- a-InGaZnO4 (cooling rate 270 K/ps), O atom (neighbours Ga at 1.85 Å (which has 2 O), Ga at 1.92 Å (5 O), In at 2.16 Å (6 O); 2.54 Å from the defect) at an O vacancy with one H 2.7 Å away (charge -1; as H on metal; the missing O was bonded to 1 In, 1 Ga and 1 Zn; the metals nearest to the vacant site are In at 1.3 Å, Ga at 1.6 Å, Zn at 2.7 Å, In at 3.1 Å and Ga at 3.4 Å): r2SCAN ΔSCF (remark: not checked against measurements; a learned potential made the glass; metals trap two of the electrons, and in HSE06 such forms are almost never as stable as charge +1; without the cell's charged background, about 0.2 eV higher per unit of positive charge) O 1s XPS binding energy shift vs. the mean over O atoms in the defect-free film 0.02 eV
- hydroxyl-covered hexagonal La2O3(0001) bearing 10.0 OH groups per square nanometer, O atom (bonded to H and C; donating an H bond to O) of intact adsorbed acetic acid, adsorbed at a surface density of 0.83 × 10¹⁴ per cm²: r2SCAN ΔSCF on r2SCAN+rVV10 geometries (remark: its lab check passed, but had no case like this; one of several forms of this termination; the surface is metastable, as it has a lower form; the substrate's O line converged slowly; at best metastable, as a reacted form is lower; a bond of the surface opens; a little less sure, as it converged slowly) XPS chemical shift of O 1s from the substrate component 3.56 eV, O 1s final-state shift vs. the substrate line 1.96 eV